Relaxed structures from a DFT study of an N vacancy near the interface of Si3N4 on the polar faces of Al0.25Ga0.75N

They can include metastable forms and reference structures, such as a clean host or a free molecule. Learned potentials proposed many of the starting structures, and made any amorphous part.

A periodic cell (Al20Ga55H21N145Si50, charge -2, net moment 1 μB), relaxed in HSE06:
291
Lattice="11.4786 0 0 -0.4415 11.4701 0 -0.3003 -0.2072 23.7841" pbc="T T T"
H 7.375 10.453 0.049
N 0.006 6.621 0.531
N 9.144 4.393 0.684
N 10.069 1.222 0.754
N 6.935 1.987 0.843
N 3.787 2.71 0.821
N 0.725 3.497 0.835
N 6.043 5.021 0.757
N 4.266 11.074 0.77
N 8.259 7.367 0.91
N 5.184 8.039 0.902
N 2.061 8.904 0.876
N 10.501 9.697 0.882
N 1.581 0.417 1.026
N 3.05 5.801 0.976
N 7.438 10.436 1.053
Ga 8.694 2.469 1.319
Ga 10.097 7.859 1.332
Ga 3.315 0.893 1.447
Al 0.321 1.668 1.412
Ga 5.633 3.189 1.411
Ga 10.92 4.847 1.396
Ga 7.8 5.556 1.422
Ga 1.737 7.046 1.396
Ga 6.496 0.279 1.453
Ga 2.527 4.082 1.46
Al 4.717 6.263 1.451
Ga 6.935 8.642 1.509
Ga 3.848 9.332 1.5
Al 0.773 10.191 1.476
Al 9.206 10.989 1.453
N 0.32 1.76 3.337
N 8.734 2.511 3.336
N 10.925 4.841 3.317
N 7.775 5.517 3.34
N 10.049 7.821 3.29
N 6.486 0.198 3.402
N 3.455 0.948 3.398
N 5.606 3.312 3.369
N 2.529 4.049 3.414
N 4.779 6.324 3.37
N 1.68 7.108 3.391
N 6.884 8.619 3.418
N 3.847 9.321 3.424
N 0.798 10.062 3.383
N 9.193 10.898 3.351
Ga 1.642 0.442 3.942
Al 2.993 5.825 3.926
Ga 8.256 7.324 3.921
Ga 10.056 1.23 3.991
Ga 6.949 2.011 3.962
Ga 3.854 2.75 4.004
Ga 0.758 3.525 4.001
Ga 9.164 4.284 3.973
Al 6.04 5.046 3.969
Ga -0.096 6.607 4.024
Al 5.168 8.075 4.006
Al 2.094 8.849 4.021
Ga 10.497 9.589 4.023
Ga 7.408 10.417 4.004
Ga 4.305 11.139 4.053
N 6.044 5.017 5.849
N 8.192 7.31 5.811
N 1.66 0.45 5.915
N 10.077 1.193 5.948
N 6.957 1.949 5.933
N 3.852 2.743 5.944
N 9.229 4.294 5.923
N 2.952 5.844 5.853
N 5.137 8.124 5.883
N 2.137 8.854 5.914
N 0.734 3.557 5.96
N -0.09 6.576 5.973
N 10.491 9.545 5.988
N 7.399 10.439 5.951
N 4.344 11.127 6.005
Ga 8.747 2.484 6.532
Ga 5.63 3.245 6.545
Ga 2.536 4.056 6.538
Ga 7.813 5.527 6.478
Ga 4.733 6.315 6.511
Al 1.673 7.103 6.505
Ga 6.925 8.624 6.489
Al 3.865 9.362 6.536
Al 6.534 0.2 6.554
Ga 3.422 0.956 6.583
Ga 0.363 1.738 6.585
Al 10.951 4.836 6.574
Ga 0.796 10.129 6.588
Ga 9.207 10.862 6.599
Ga 9.908 7.752 6.691
N 7.78 5.483 8.409
N 1.752 7.132 8.387
N 6.936 8.617 8.431
N 3.951 9.339 8.423
N 6.57 0.205 8.455
N 3.455 1.026 8.543
N 8.785 2.478 8.473
N 5.625 3.272 8.501
N 2.608 4.024 8.498
N 10.988 4.913 8.465
N 4.818 6.313 8.471
N 0.943 10.273 8.531
N 0.428 1.738 8.556
N 9.293 10.815 8.551
Ga 8.398 7.331 8.803
Ga 9.212 4.322 9.011
Al 6.091 5.023 9.044
Al 5.237 8.083 9.023
Ga 10.116 1.184 9.119
Ga 6.997 1.997 9.089
Al 3.9 2.776 9.113
Ga 0.821 3.583 9.135
Ga 3.009 5.834 9.092
Ga -0.066 6.91 9.091
Ga 2.183 8.893 9.117
Ga 7.475 10.376 9.086
Ga 4.335 11.141 9.067
Al 1.751 0.504 9.188
Ga 10.743 9.55 9.293
N 8.43 7.402 10.79
N 9.218 4.318 10.939
N 6.156 5.015 10.937
N 5.246 8.088 10.911
N 3.928 2.788 11.014
N 2.99 5.858 11.043
N 0.019 6.643 11.004
N 4.295 11.057 11.012
N 1.735 0.488 11.121
N 10.091 1.307 11.058
N 7.056 1.984 11.061
N 0.841 3.512 11.134
N 2.212 8.823 11.092
N 7.471 10.413 11.051
N 10.618 9.824 11.35
Ga 10.988 4.879 11.508
Ga 7.912 5.653 11.514
Ga 4.811 6.279 11.546
Ga 7.046 8.579 11.503
Ga 6.504 0.162 11.584
Al 0.374 1.727 11.646
Al 8.806 2.588 11.555
Ga 5.703 3.247 11.622
Ga 10.147 7.944 11.588
Al 3.963 9.27 11.598
Ga 3.523 0.989 11.706
Al 1.701 7.088 11.688
Ga 2.619 4.077 11.777
Ga 9.17 11.043 11.778
Ga 0.992 10.148 11.906
H 0.246 1.55 13.227
H 3.829 1.163 13.302
N 6.122 0.014 13.418
N 8.947 2.954 13.362
N 10.818 5.196 13.449
N 8.107 5.778 13.448
N 5.038 6.107 13.445
N 7.016 8.267 13.409
N 10.012 7.806 13.49
N 1.421 7.161 13.561
N 4.097 8.682 13.55
N 5.599 3.152 13.72
N 2.974 4.291 13.655
N 9.031 0.02 13.811
N 1.661 9.839 13.82
H 6.569 3.398 13.94
H 0.004 4.531 13.864
Si 9.171 4.571 13.9
H 4.3 9.616 13.939
Si 8.422 7.409 13.988
Si 5.527 7.616 14.02
Si -0.194 6.838 14.103
Si 4.578 4.659 14.2
H 0.485 2.667 14.287
Si 2.426 8.341 14.315
H 9.338 10.996 14.346
Si 5.607 1.351 14.422
Si 8.85 1.738 14.545
Si 6.973 11.208 14.489
N 0.59 3.393 15.006
N 7.269 1.404 15.135
Si 2.205 3.917 15.121
Si 0.952 10.601 15.094
N 1.568 0.806 15.339
N 10.721 10.641 15.469
N 9.219 4.319 15.572
N 10.131 1.845 15.715
N 3.406 2.754 15.693
N 5.715 7.667 15.736
N 8.479 7.852 15.702
N 4.681 0.476 15.759
N 6.613 10.188 15.785
N 4.733 4.85 15.931
N -0.365 6.788 15.857
Si 10.638 3.464 16.002
N 2.838 8.039 16.007
Si -0.068 0.806 16.066
Si 3.052 1.192 16.121
H 9.067 5.113 16.178
N 1.975 5.258 16.257
Si 7.057 8.597 16.286
Si 9.825 7.581 16.735
Si 4.404 7.939 16.74
N 1.308 10.021 16.735
Si 4.576 3.357 16.821
Si 5.29 10.877 16.773
H 6.443 2.051 16.912
Si 3.475 5.407 17.046
Si 0.511 5.755 16.998
Si -0.353 10.202 17.104
N 11.081 4.231 17.441
Si 2.529 9.16 17.44
N 4.26 9.584 17.366
N 5.724 2.372 17.564
H 6.831 6.054 17.676
N -0.131 0.323 17.768
N 2.601 1.376 17.756
N 10.321 8.919 17.761
N 9.417 6.435 17.934
N 4.092 6.71 17.946
N 6.844 0.129 18.03
N 3.549 4.02 18.044
N 7.086 8.777 18.001
H 2.037 0.647 18.162
H 8.733 2.18 18.346
N 0.617 6.748 18.435
Si 7.944 6.002 18.639
Si 7.379 10.374 18.73
N 9.625 2.227 18.824
Si 2.733 2.742 18.77
Si 10.061 3.899 18.868
Si 5.897 1.297 19.013
Si 10.376 0.728 19.167
N 8.366 4.446 19.199
Si 10.582 6.513 19.226
N 2.129 8.842 19.175
N 8.997 10.693 19.286
Si 10.121 9.314 19.465
Si 6.521 8.134 19.568
Si 4.293 6.285 19.671
N 5.012 -0.085 19.817
N 1.394 3.067 19.801
Si 1.614 7.267 19.784
N 3.91 2.255 19.903
N 10.95 4.965 19.91
N 5.436 4.905 20.028
N 2.584 5.875 20.124
N 7.508 6.86 20.086
N 4.914 7.931 20.12
N 6.433 2.488 20.228
N 9.902 7.785 20.156
N 6.674 9.753 20.18
N 2.179 0.322 20.314
Si 7.123 4.063 20.299
N -0.014 9.905 20.415
Si 1.73 10.07 20.406
Si 1.148 4.657 20.47
Si 3.8 0.716 20.643
Si 4.921 3.359 20.608
Si 4.803 9.739 20.66
N 11.028 1.005 20.764
Si 1.141 1.608 20.822
H -0.36 10.776 20.85
Si 8.704 7.352 21.315
H 0.143 8.2 21.349
N 0.692 7.342 21.392
N 3.146 9.886 21.512
Si 7.283 10.066 21.796
N 7.335 4.323 22.039
N 8.447 0.199 22.071
N 4.485 3.631 22.249
N 0.764 4.792 22.18
N 9.544 5.992 22.192
N 8.19 8.692 22.189
H 7.659 0.826 22.251
N 4.073 0.938 22.321
N 1.662 2.272 22.349
N 5.535 10.138 22.261
Si 9.975 1.116 22.439
N 10.101 2.978 22.403
H 5.439 6.126 22.385
Si -0.177 6.204 22.492
Si 8.954 4.35 22.695
Si 5.74 4.737 22.788
Si 4.051 10.823 22.805
Si 3.391 2.398 22.882
Si 0.337 3.288 22.885
H 1.811 8.696 23.64
H 10.148 9.532 23.645
H 7.919 7.329 23.683
H 4.9 7.881 23.667

A periodic cell (Al40Ga110H42N291Si100, charge +3), relaxed in HSE06:
583
Lattice="11.0371 11.4701 0 -11.9201 11.4701 0 -0.3003 -0.2072 23.7841" pbc="T T T"
H -4.193 10.313 0.015
H 7.281 10.335 0.022
N 0.037 6.63 0.531
N -1.725 12.671 0.47
N 9.756 12.672 0.475
N -0.406 18.1 0.545
N -2.305 4.408 0.676
N -2.749 15.875 0.675
N 0.748 3.522 0.834
N 2.12 8.898 0.838
N -0.919 9.68 0.818
N -7.176 11.077 0.768
N 4.304 11.077 0.769
N -4.931 13.45 0.806
N 6.55 13.452 0.811
N -8.091 14.185 0.829
N 3.39 14.185 0.828
N 0.309 14.989 0.833
N -5.835 16.498 0.759
N 5.648 16.498 0.761
N 1.682 20.372 0.842
N -1.361 21.147 0.85
N -3.175 7.372 0.914
N -6.236 8.042 0.911
N 5.239 8.043 0.911
N -3.613 18.843 0.944
N 3.095 5.806 0.972
N -4.011 10.419 1.002
N 7.466 10.425 1.01
N -10.286 11.889 0.972
N 1.194 11.884 0.959
N 2.661 17.272 0.979
Ga -3.175 13.958 1.226
Ga 8.303 13.973 1.233
Ga -1.341 7.856 1.321
Al -2.23 10.966 1.305
Al 9.244 10.981 1.305
Al -0.039 13.143 1.345
Ga 1.354 18.522 1.349
Ga -1.778 19.321 1.335
Al 0.401 1.684 1.351
Ga 2.572 4.092 1.448
Ga -0.528 4.875 1.386
Ga -3.645 5.574 1.432
Al 4.759 6.268 1.443
Ga 1.78 7.051 1.364
Al 0.834 10.186 1.411
Ga -5.384 11.74 1.411
Ga 6.087 11.749 1.417
Ga -8.554 12.365 1.425
Ga 2.921 12.363 1.424
Ga -6.239 14.659 1.383
Ga 5.243 14.666 1.387
Ga 2.136 15.556 1.448
Ga -0.971 16.329 1.375
Ga -4.095 17.031 1.423
Al 4.33 17.738 1.446
Al 0.402 21.662 1.413
Ga -4.49 8.63 1.535
Ga 6.974 8.64 1.528
Ga -7.573 9.331 1.488
Ga 3.891 9.332 1.485
N -2.254 10.934 3.227
N 9.219 10.944 3.237
N -3.13 13.98 3.247
N 0.353 1.755 3.277
N -0.517 4.845 3.304
N -1.38 7.839 3.286
N 0.856 10.072 3.322
N -0.088 13.219 3.267
N 8.348 13.986 3.254
N -6.265 14.786 3.35
N -0.959 16.3 3.3
N 0.422 21.547 3.333
N 2.57 4.05 3.401
N -3.652 5.547 3.36
N -6.647 6.329 3.372
N 4.823 6.328 3.371
N 1.727 7.112 3.367
N -4.531 8.612 3.447
N -7.583 9.32 3.419
N 3.889 9.323 3.416
N -5.395 11.67 3.365
N 6.082 11.674 3.373
N -8.427 12.422 3.381
N 3.051 12.424 3.377
N 5.217 14.792 3.353
N 2.132 15.52 3.402
N -4.104 17.002 3.362
N 1.303 18.585 3.369
N -1.824 19.308 3.354
N 6.934 8.619 3.451
Ga -1.385 1.256 3.938
Ga -2.277 4.291 3.939
Al 3.031 5.827 3.9
Ga -0.937 9.642 3.919
Ga -10.23 11.928 3.901
Ga 1.244 11.908 3.898
Ga -1.825 12.702 3.928
Ga -4.926 13.476 3.907
Ga 6.553 13.487 3.914
Ga 0.369 14.97 3.949
Ga -2.723 15.739 3.93
Al 2.616 17.29 3.896
Ga -0.435 18.036 3.922
Ga -3.647 18.792 3.916
Ga -1.369 21.161 3.878
Ga 0.798 3.526 3.955
Ga -0.039 6.608 3.983
Ga -3.148 7.341 3.966
Al -6.258 8.079 4.005
Al 5.193 8.078 4.001
Al 2.129 8.851 3.986
Ga -4.025 10.431 3.957
Ga 7.444 10.444 3.958
Ga -7.131 11.142 4.024
Ga 4.338 11.143 4.026
Ga -8.023 14.224 3.974
Ga 3.464 14.22 3.977
Al -5.851 16.514 3.958
Al 5.653 16.524 3.964
Al 1.706 20.328 3.988
N 2.994 5.838 5.84
N 2.559 17.309 5.839
N -1.383 1.216 5.904
N 0.771 3.538 5.918
N -2.227 4.296 5.895
N -0.035 6.554 5.937
N -3.145 7.357 5.906
N -6.288 8.128 5.889
N 5.183 8.126 5.889
N 2.158 8.848 5.89
N -9.321 8.853 5.904
N -0.947 9.647 5.874
N -4.056 10.452 5.913
N 7.427 10.452 5.928
N -10.232 11.922 5.895
N 1.253 11.924 5.881
N -1.825 12.692 5.887
N -4.934 13.424 5.891
N 6.545 13.425 5.896
N -8.032 14.216 5.921
N 3.454 14.216 5.926
N 0.334 15.006 5.913
N -2.672 15.765 5.895
N -5.824 16.505 5.851
N 5.668 16.508 5.853
N -0.463 18.01 5.943
N -3.613 18.816 5.923
N -1.385 21.119 5.899
N -7.111 11.126 5.981
N 4.369 11.127 5.983
Ga -1.813 19.309 6.059
Ga 0.385 1.741 6.549
Ga -2.724 2.505 6.497
Ga 2.564 4.049 6.51
Al -0.498 4.801 6.516
Ga -3.602 5.558 6.487
Ga -6.692 6.317 6.494
Ga 4.758 6.314 6.5
Al 1.714 7.09 6.479
Ga -1.368 7.87 6.524
Ga -4.498 8.642 6.495
Ga 6.943 8.662 6.474
Al -7.574 9.365 6.516
Al 3.875 9.369 6.508
Ga -10.635 10.148 6.54
Ga 0.824 10.14 6.535
Ga -2.269 10.906 6.534
Ga 9.201 10.922 6.543
Al -5.369 11.676 6.52
Al 6.098 11.689 6.526
Ga -8.46 12.432 6.544
Ga -0.057 13.189 6.537
Ga -3.163 13.946 6.5
Ga -6.261 14.71 6.513
Ga 5.227 14.728 6.521
Ga 2.133 15.513 6.502
Al -0.944 16.237 6.495
Ga -4.066 16.987 6.461
Al 1.308 18.565 6.463
Ga 3.007 12.43 6.553
N -2.736 2.511 8.444
N -0.487 4.785 8.414
N -3.649 5.555 8.425
N 1.724 7.091 8.373
N -4.533 8.626 8.441
N 6.905 8.65 8.431
N -7.563 9.326 8.412
N 3.897 9.341 8.401
N -5.378 11.68 8.428
N 6.101 11.681 8.437
N -3.163 13.968 8.447
N -0.937 16.235 8.401
N -4.117 16.976 8.41
N 1.313 18.576 8.365
N 0.414 1.691 8.531
N 2.611 4.002 8.477
N -6.633 6.316 8.461
N 4.828 6.314 8.47
N -1.375 7.908 8.468
N -10.631 10.19 8.535
N 0.837 10.184 8.511
N -2.27 10.909 8.488
N 9.215 10.894 8.513
N -8.479 12.47 8.511
N 2.978 12.47 8.52
N -0.029 13.15 8.514
N -6.296 14.73 8.476
N 5.187 14.755 8.484
N 2.167 15.478 8.476
Ga -2.28 4.325 9.026
Al -5.356 5.028 9.049
Ga -0.044 6.602 9.021
Ga -3.164 7.36 9.012
Al -6.244 8.092 9.026
Al 5.143 8.101 9.023
Ga -2.73 15.747 9.043
Al -5.872 16.452 9.049
Ga -1.411 1.305 9.113
Ga 0.843 3.526 9.134
Ga 3.003 5.81 9.089
Ga -9.299 8.869 9.142
Ga 2.13 8.854 9.107
Ga -4.048 10.402 9.084
Ga 7.414 10.428 9.121
Ga -7.151 11.132 9.063
Ga 4.301 11.137 9.064
Ga -1.837 12.687 9.108
Ga -4.941 13.454 9.09
Ga 6.528 13.475 9.093
Al -8.025 14.226 9.099
Al 3.463 14.219 9.099
Ga 0.435 14.908 9.139
Ga 2.661 17.255 9.093
Ga -0.183 17.785 9.12
Ga -4.02 18.702 9.103
Ga -0.925 9.687 9.189
Al 1.277 11.903 9.163
Al -10.154 11.972 9.165
Ga -1.248 21.608 9.427
N -2.284 4.315 10.947
N -5.352 5 10.941
N -0.018 6.638 10.943
N -3.136 7.38 10.918
N -6.268 8.084 10.912
N 5.215 8.087 10.906
N -5.788 16.473 10.935
N -0.462 18.119 10.927
N -3.559 18.863 10.884
N 2.965 5.841 11.033
N -4.049 10.411 11.046
N -7.211 11.048 11.001
N 4.264 11.045 11.003
N -1.853 12.763 11.047
N -8.015 14.237 10.996
N 3.458 14.236 10.997
N -2.725 15.784 10.952
N 2.519 17.314 11.029
N -1.418 1.296 11.052
N 0.819 3.494 11.128
N -9.298 8.814 11.092
N 2.177 8.803 11.071
N 7.433 10.42 11.069
N -10.238 11.917 11.076
N 1.241 11.917 11.081
N -4.881 13.453 11.057
N 6.593 13.454 11.059
N 0.377 14.967 11.121
N -0.923 9.752 11.207
N -1.357 21.271 11.29
Ga -0.512 4.869 11.532
Al -2.702 2.595 11.582
Ga -3.616 5.624 11.586
Ga -6.683 6.274 11.566
Ga 4.774 6.269 11.564
Ga -1.381 7.896 11.604
Ga -4.49 8.593 11.566
Ga 6.961 8.624 11.589
Al -7.531 9.269 11.615
Al 3.916 9.266 11.609
Ga -5.45 11.636 11.6
Ga 6.004 11.655 11.605
Al -0.091 13.162 11.65
Al -3.136 14.034 11.584
Ga -6.253 14.689 11.643
Ga 5.223 14.703 11.637
Ga -0.962 16.303 11.562
Ga -4.064 17.062 11.609
Ga -1.815 19.392 11.598
Al 0.353 1.713 11.652
Al 1.664 7.071 11.678
Ga -8.436 12.442 11.706
Ga 3.024 12.434 11.707
Al 1.257 18.553 11.702
Ga 2.603 4.058 11.79
Ga -2.347 11.019 11.763
Ga 2.172 15.521 11.793
Ga -10.477 10.142 11.945
Ga 0.938 10.11 11.875
Ga 9.085 11.081 11.858
H 0.23 1.461 13.221
H -0.204 12.982 13.225
H -8.278 12.57 13.282
H 3.246 12.588 13.283
N -2.536 2.949 13.383
N -4.502 8.276 13.449
N 6.979 8.258 13.44
N -5.823 11.504 13.429
N 5.66 11.512 13.434
N -2.97 14.418 13.382
N -0.683 5.199 13.453
N -3.404 5.769 13.495
N -6.474 6.108 13.456
N 5.021 6.095 13.45
N 1.387 7.156 13.544
N -1.492 7.811 13.492
N 4.058 8.684 13.548
N -1.115 16.673 13.457
N -3.83 17.238 13.493
N 0.943 18.641 13.546
N -1.933 19.278 13.47
N -7.421 8.693 13.556
N 2.951 4.281 13.658
N -6.345 14.607 13.731
N 5.129 14.615 13.732
N 2.506 15.759 13.658
N -9.897 9.84 13.832
N 1.574 9.833 13.809
N -2.893 11.473 13.804
N 8.584 11.479 13.827
H -0.02 4.533 13.881
Si -2.325 4.571 13.933
H -5.376 14.862 13.948
H 6.099 14.873 13.945
Si -2.762 16.03 13.944
H -0.453 16.008 13.898
Si -3.086 7.412 14.011
Si -5.988 7.616 14.049
Si 5.48 7.606 14.047
H -7.214 9.623 13.955
H 4.262 9.612 13.951
Si -3.526 18.881 14.015
Si -0.219 6.841 14.118
Si -0.657 18.315 14.124
Si -7.372 16.119 14.223
Si 4.107 16.128 14.223
H 0.456 2.643 14.316
Si 2.376 8.345 14.317
H 0.014 14.12 14.313
Si 1.951 19.82 14.331
H -2.154 10.98 14.36
H 9.324 10.997 14.396
Si -4.518 11.192 14.491
Si 6.953 11.213 14.508
Si -6.29 12.828 14.478
Si 5.168 12.837 14.473
Si -3.065 13.193 14.57
Si 8.4 13.223 14.588
N 0.556 3.394 15.005
N 0.113 14.873 15.002
Si 2.175 3.911 15.129
Si -10.578 10.615 15.129
Si 0.9 10.608 15.109
Si 1.734 15.381 15.13
N -4.642 12.862 15.153
N 6.825 12.874 15.164
N -10.389 12.284 15.385
N 1.088 12.281 15.375
N -0.803 10.654 15.527
N -1.246 22.13 15.534
N -2.275 4.313 15.597
N -2.71 15.791 15.603
N -3.018 7.856 15.713
N -8.544 14.222 15.704
N 2.932 14.219 15.702
N -3.455 19.335 15.707
N -1.371 1.845 15.77
N -5.793 7.66 15.755
N 5.69 7.661 15.75
N -4.892 10.182 15.787
N 6.586 10.185 15.787
N -7.253 11.954 15.772
N 4.221 11.953 15.772
N -1.808 13.312 15.763
N -0.39 6.79 15.865
N -7.218 16.314 15.948
N 4.254 16.314 15.949
N -0.835 18.267 15.864
Si -0.855 3.467 16.03
N 2.809 8.049 16.001
N -8.672 8.05 16.009
Si -1.295 14.93 16.034
Si -0.091 0.817 16.148
Si -0.533 12.277 16.14
Si -8.889 12.663 16.147
Si 2.582 12.659 16.145
H -2.454 5.093 16.213
H -2.877 16.574 16.219
N 1.5 16.734 16.249
N 1.944 5.26 16.25
Si -4.445 8.593 16.295
Si 7.032 8.597 16.296
Si 4.371 7.935 16.747
N 1.284 10.023 16.742
Si -1.676 7.583 16.75
Si -7.105 7.936 16.753
N -10.2 10.02 16.752
Si -6.207 10.873 16.784
Si 5.266 10.873 16.785
Si -7.385 14.824 16.848
Si 4.089 14.823 16.848
Si -2.119 19.059 16.756
H -5.496 13.543 16.94
H 5.977 13.543 16.939
Si 0.489 5.757 17.009
Si 0.047 17.226 17.011
Si 3.435 5.403 17.058
Si -0.367 10.198 17.148
Si 2.992 16.874 17.06
Si -0.813 21.674 17.157
Si 2.506 9.165 17.448
N -7.241 9.584 17.375
N 4.24 9.581 17.374
N -0.408 4.22 17.47
Si -8.971 9.168 17.456
N -0.85 15.691 17.471
N -6.231 13.84 17.584
N 5.242 13.839 17.585
H -4.669 6.055 17.697
H -5.112 17.525 17.699
N -1.183 8.916 17.787
N -9.328 12.837 17.788
N 2.143 12.838 17.786
N -1.629 20.39 17.791
N -0.144 0.319 17.864
N -2.078 6.432 17.942
N -0.585 11.784 17.857
N -2.522 17.904 17.941
N 4.052 6.711 17.951
N -4.403 8.775 18.007
N 7.08 8.775 18.006
N -5.08 11.598 18.034
N 6.398 11.597 18.034
N 3.605 18.182 17.954
N 3.493 4.015 18.06
N 3.046 15.485 18.059
H -9.881 12.098 18.194
H 1.588 12.1 18.19
N 0.602 6.753 18.439
N 0.157 18.226 18.438
H -3.187 13.622 18.556
H 8.291 13.623 18.554
Si -3.549 5.998 18.652
Si -4.114 10.367 18.733
Si 7.365 10.368 18.735
Si -3.992 17.467 18.654
Si -9.246 14.209 18.799
Si 2.23 14.208 18.799
Si -1.417 3.897 18.909
Si -1.857 15.365 18.912
N -1.827 2.216 18.978
Si -6.021 12.756 19.014
Si 5.457 12.757 19.015
N -2.265 13.685 18.975
N -3.123 4.435 19.201
Si -0.912 6.519 19.228
N -9.372 8.851 19.187
N 2.109 8.851 19.182
N -3.563 15.905 19.203
Si -1.355 17.99 19.229
Si -1.117 0.691 19.279
Si -1.556 12.157 19.273
N -2.504 10.677 19.351
N 8.974 10.679 19.354
Si -1.373 9.301 19.487
Si -1.817 20.774 19.494
Si -4.979 8.129 19.57
Si 6.498 8.129 19.57
Si 4.27 6.285 19.673
Si 3.83 17.755 19.676
N 1.303 3.036 19.828
Si 1.601 7.271 19.786
N -6.942 11.408 19.812
N 4.538 11.407 19.812
N 0.86 14.507 19.829
Si 1.159 18.741 19.788
N -0.545 4.985 19.934
N -0.987 16.457 19.936
N -8.101 13.767 19.976
N 3.378 13.766 19.974
N -6.498 16.381 20.032
N 4.978 16.382 20.03
N 2.561 5.867 20.125
N -3.983 6.865 20.101
N -6.587 7.931 20.121
N 4.892 7.931 20.12
N 2.117 17.337 20.127
N -4.425 18.336 20.103
N -1.585 7.779 20.169
N -4.841 9.758 20.171
N 6.641 9.755 20.173
N -5.522 13.959 20.228
N 5.956 13.959 20.228
N -2.029 19.249 20.172
Si -4.375 4.06 20.294
Si -4.817 15.529 20.293
N -0.027 9.893 20.435
Si -9.762 10.069 20.426
Si 1.716 10.067 20.421
N -9.783 11.794 20.357
N 1.697 11.794 20.356
N -0.47 21.363 20.442
Si 1.127 4.665 20.468
Si 0.687 16.135 20.47
Si -7.026 14.841 20.612
Si 4.453 14.842 20.612
Si -6.696 9.743 20.652
Si 4.782 9.742 20.653
Si -8.15 12.206 20.652
Si 3.329 12.205 20.652
Si 1.128 1.604 20.904
Si 0.686 13.072 20.904
N -0.49 0.938 20.998
H -0.385 10.702 20.955
N -0.932 12.409 20.996
H -0.827 22.178 20.955
Si -2.79 7.378 21.319
H 0.147 8.225 21.347
Si -3.234 18.847 21.322
N 0.694 7.366 21.398
N 0.249 18.838 21.403
H -0.295 19.698 21.352
N -8.341 9.891 21.52
N 3.139 9.892 21.518
Si -4.217 10.092 21.767
Si 7.26 10.089 21.771
N -4.134 4.327 22.034
N -3.547 11.748 22.015
N 7.933 11.744 22.023
N -4.576 15.798 22.034
N 0.774 4.83 22.183
N -1.937 6.031 22.212
N -3.281 8.743 22.18
N 8.196 8.738 22.192
N 0.33 16.303 22.188
N -2.38 17.503 22.22
N 5.531 10.148 22.258
N -5.948 10.15 22.256
H -4.357 12.303 22.308
H 7.123 12.301 22.312
N -7.856 12.413 22.331
N 3.625 12.413 22.331
N -7.417 15.116 22.268
N 4.063 15.117 22.268
Si -1.669 1.257 22.368
N 1.663 2.296 22.397
N -1.374 3.034 22.383
H -6.017 6.146 22.395
H 5.457 6.147 22.395
Si -2.111 12.724 22.365
N 1.224 13.767 22.395
N -1.814 14.505 22.382
Si -0.171 6.239 22.486
Si -0.615 17.71 22.485
Si -2.524 4.408 22.683
Si -2.966 15.874 22.681
Si -7.428 10.83 22.799
Si 4.05 10.829 22.799
Si -6.164 16.224 22.782
Si 5.319 16.224 22.786
Si 0.365 3.35 22.892
Si -8.504 13.884 22.889
Si 2.978 13.884 22.889
Si -0.075 14.818 22.889
H 1.888 8.679 23.602
H -1.269 9.453 23.58
H 1.454 20.16 23.606
H -1.715 20.911 23.611
H -3.529 7.331 23.688
H -6.505 7.888 23.676
H 4.966 7.888 23.675
H -3.953 18.807 23.716
